r²SCAN+rVV10 predicts that PbPo (P63/mmc) has a formation energy from the elements of -0.2 eV per atom.